PdIr4La8 [C2/m, #12], 193Ir nuclear gamma resonance (NGR) spectrum / r²SCAN / average isomer shift relative to Ir metal: 3.60 mm/s